According to transition-state theory on HSE06-D3(BJ)//r2SCAN+rVV10, the reaction N-H* + RuCp2 → N-Ru(C5H5)* + CpH (RuCp2 = bis(cyclopentadienyl)ruthenium) at a full inhibitor layer of acetylacetone (enol) (bound by Hacac + NH2* → C5H7O2* + NH3; 3.4 per nm²), less one molecule per cell, on amorphous Si3N4 with 4.3 NH2 and 4.3 NH per nm² (1.16 nm² cell, gas at 10 Pa) (remark: not checked against measurements; its edge-sharing tetrahedra may be unusually reactive; one patch of a glass that a learned potential made; the slab has a lower form; with estimated vibrations) has a Arrhenius activation energy of the reaction from the adsorbed state (250 °C) of 3.94 eV, a log10 of the rate constant of the reaction from the adsorbed state in s⁻¹ (250 °C) of -26.2, a log10 of the reverse rate constant in s⁻¹ (250 °C) of 7.5 and a log10 of the reaction probability per collision (250 °C) of -36.5. According to transition-state theory on HSE06-D3(BJ)//r2SCAN+rVV10, the reaction O-H* + Hf(MeCp)2Me2 → O-Hf(MeCp)2Me* + CH4 (Hf(MeCp)2Me2 = dimethylbis(methylcyclopentadienyl)hafnium) at a full inhibitor layer of (dimethylamino)trimethylsilane (bound by SiMe3(NMe2) + H* → SiC3H9* + C2H7N; 2.8 per nm²), less one molecule per cell, on a-SiO$_2$ with a surface OH coverage of 4.1 per nm² (lateral cell area 1.45 nm², under 10 Pa of gas) (remark: not checked against measurements; one patch of a glass that a learned potential made; the slab has a lower form; with estimated vibrations) has a Arrhenius activation energy of the reaction from the adsorbed state (250 °C) of 1.22 eV, a log10 of the rate constant of the reaction from the adsorbed state in s⁻¹ (250 °C) of 0.5, a log10 of the reverse rate constant in s⁻¹ (250 °C) of -5.7 and a log10 of the reaction probability per collision (250 °C) of -9.8. According to transition-state theory on rev-vdW-DF2//r2SCAN+rVV10, the reaction HfCl4 → HfCl3* + Cl* at a full inhibitor layer of N,N-dimethylaniline (bound by PhNMe2 → C8H10N* + ½ H2; 2.0 per nm²), less one molecule per cell, on bare W(110) (1.48 nm² cell, gas at 10 Pa) (remark: not checked against measurements; from a constrained structure, not a true saddle; with estimated vibrations) has a Arrhenius activation energy of the reaction from the adsorbed state (250 °C) of 0.28 eV, a log10 of the rate constant of the reaction from the adsorbed state in s⁻¹ (250 °C) of 10.4, a log10 of the reverse rate constant in s⁻¹ (250 °C) of 12.7 and a log10 of the forward rate per site in s⁻¹, ignoring the reverse reaction (250 °C) of 4.1. At the transition-state theory on r2SCAN+rVV10 level, the reaction [CH3O3S]* + HfCl4 → Cl* + [CH3O3S]HfCl3* at a full inhibitor layer of methanesulfonic acid (bound by MeSO3H → CH3SO3* + ½ H2; 5.7 per nm²) on bare Ru(0001) (1.57 nm² cell, gas at 10 Pa) (remark: not checked against measurements; from a constrained structure, not a true saddle; the top may be a constrained point on the way into the layer; with estimated vibrations) shows a Arrhenius activation energy of the reaction from the adsorbed state (250 °C) of 1.48 eV, a log10 of the prefactor of the reaction from the adsorbed state in s⁻¹ (250 °C) of 12.6, a log10 of the rate constant of the reaction from the adsorbed state in s⁻¹ (250 °C) of -1.7, a log10 of the reverse rate constant in s⁻¹ (250 °C) of 4.8 and a log10 of the forward rate per site in s⁻¹, ignoring the reverse reaction (250 °C) of -1.7.